BiSbSeTe2, two-dimensional crystal, uniaxial strain of +1.6% in the sheet plane, transverse to the shortest primitive vector | MACE-MPA-0 (machine-learned potential) | lowest optical phonon at the zone centre (negative if imaginary): 38.12 cm⁻¹
Al3InAs4 (P-43m), on the lattice of InGa3As4 | r2SCAN+D4 | lowest optical phonon at the zone centre (negative if imaginary): 74.63 cm⁻¹
orthorhombic Ga2BP3 (Imm2, No. 44), biaxial ε_∥ = -3%, (001) plane | GGA-PBEsol | lowest optical phonon at the zone centre (negative if imaginary): 95.41 cm⁻¹
CaMgCl4 (P4/mmm) | GGA-PBEsol | lowest optical phonon at the zone centre (negative if imaginary): -97.17 cm⁻¹ | mean electronic relative permittivity: 3.334 | long-wavelength refractive index (mean over directions): 1.826 | birefringence (extraordinary less ordinary index): 0.006
orthorhombic BC2As (Pmm2, No. 25) | GGA-PBEsol | lowest optical phonon at the zone centre (negative if imaginary): 336.0 cm⁻¹
cubic copper tantalum selenide (Cu3TaSe4) (P-43m, No. 215) | GGA-PBEsol | lowest optical phonon at the zone centre (negative if imaginary): 71.03 cm⁻¹ | mean electronic relative permittivity: 7.426 | long-wavelength refractive index (mean over directions): 2.725 | birefringence (extraordinary less ordinary index): 0.000
alpha-ytterbium(II) hydride, uniaxially strained by +2% along [100], zero transverse strain | GGA-PBEsol | lowest optical phonon at the zone centre (negative if imaginary): 70.94 cm⁻¹ | mean electronic relative permittivity: 4.754
rhombohedral Al2PAs (R3m, No. 160), biaxial ε_∥ = -1%, (0001) plane | GGA-PBEsol | lowest optical phonon at the zone centre (negative if imaginary): 84.21 cm⁻¹ | mean electronic relative permittivity: 8.869
MgCdZnO3 (P3m1), +0.5% biaxial strain in the (0001) plane | GGA-PBEsol | lowest optical phonon at the zone centre (negative if imaginary): 32.41 cm⁻¹
In2GaP3 (Imm2), -1.6% uniaxial strain along [001] | r²SCAN | lowest optical phonon at the zone centre (negative if imaginary): 71.51 cm⁻¹
HfTiSi4N8 (Pm) | PET-OMAD-S (machine-learned potential) | lowest optical phonon at the zone centre (negative if imaginary): 98.94 cm⁻¹
orthorhombic GeSi7 (Cmm2, No. 35), at 1.5 GPa | GFN1-xTB (tight binding) | lowest optical phonon at the zone centre (negative if imaginary): 84.56 cm⁻¹
tetragonal PbSiGe2 (P-4m2, No. 115) | GGA-PBE | lowest optical phonon at the zone centre (negative if imaginary): 51.53 cm⁻¹
cubic potassium tantalum oxide, biaxial ε_∥ = -2%, (001) plane | GGA-PBE | lowest optical phonon at the zone centre (negative if imaginary): -157.0 cm⁻¹
hexagonal Li6CoPb2 (P-62m, No. 189) | PET-OMat-S (machine-learned potential) | lowest optical phonon at the zone centre (negative if imaginary): -53.99 cm⁻¹
tetragonal bismuth tetrathiophosphate (BiPS4) (I-4, No. 82) | PET-OMAD-S+D3(BJ) (machine-learned potential) | lowest optical phonon at the zone centre (negative if imaginary): 52.39 cm⁻¹
hexagonal SnMoS2Se2 (P-6m2, No. 187), ε_biax = +3% in the (0001) plane, all other strains zero | LDA | lowest optical phonon at the zone centre (negative if imaginary): -32.79 cm⁻¹
trigonal MgZnO2 (P3m1, No. 156), -1.6% uniaxial strain parallel to [0001] | GGA-PBE | lowest optical phonon at the zone centre (negative if imaginary): 131.5 cm⁻¹ | mean electronic relative permittivity: 3.767
orthorhombic Sn2LaTaO6 (Pmm2, No. 25) | GGA-PBEsol | lowest optical phonon at the zone centre (negative if imaginary): -164.9 cm⁻¹
tetragonal ZrTi2N2O (I4mm, No. 107) | GGA-PBEsol | lowest optical phonon at the zone centre (negative if imaginary): 156.4 cm⁻¹
monoclinic Ni3CoB4 (Pm, No. 6) | PET-OMat-S (machine-learned potential) | lowest optical phonon at the zone centre (negative if imaginary): 177.8 cm⁻¹
cubic SnC7 (P-43m, No. 215) | GGA-PBE | lowest optical phonon at the zone centre (negative if imaginary): 303.7 cm⁻¹ | mean electronic relative permittivity: 7.527 | long-wavelength refractive index (mean over directions): 2.744 | birefringence (extraordinary less ordinary index): 0.000
rhombohedral CdSiN2 (R3m, No. 160), at 8 GPa | MACE-MPA-0 (machine-learned potential) | lowest optical phonon at the zone centre (negative if imaginary): 106.4 cm⁻¹
InSnTe2 (P4/mmm) | LDA | lowest optical phonon at the zone centre (negative if imaginary): 34.87 cm⁻¹
orthorhombic Hg4Se3Te (Pmm2, No. 25) | GGA-PBEsol | lowest optical phonon at the zone centre (negative if imaginary): 18.23 cm⁻¹
B2 ruthenium monoaluminide (Pm-3m, No. 221), ε_biax = +2% in the (001) plane, all other strains zero | MACE-MPA-0 (machine-learned potential) | lowest optical phonon at the zone centre (negative if imaginary): 258.4 cm⁻¹
SnSi4Ge5 (I-4) | GFN1-xTB (tight binding) | lowest optical phonon at the zone centre (negative if imaginary): 72.40 cm⁻¹
rhombohedral zinc silicon nitride (ZnSiN2) (R3m, No. 160), biaxial ε_∥ = +2.4%, (0001) plane | GGA-PBEsol | lowest optical phonon at the zone centre (negative if imaginary): 166.0 cm⁻¹
monoclinic HfTiS4 (P2/m, No. 10), +1.5% [010]/[001] shear strain | rev-vdW-DF2 | lowest optical phonon at the zone centre (negative if imaginary): -83.57 cm⁻¹
cubic TaRuZn2 (Fm-3m, No. 225) | MACE-MPA-0 (machine-learned potential) | lowest optical phonon at the zone centre (negative if imaginary): 53.79 cm⁻¹
CuAu-I ordered InGaAs2 | GGA-PBE | lowest optical phonon at the zone centre (negative if imaginary): 59.64 cm⁻¹
hexagonal GaInO3 (P63/mmc, No. 194), cell parameters taken from ScInO3 | GGA-PBE | lowest optical phonon at the zone centre (negative if imaginary): 73.28 cm⁻¹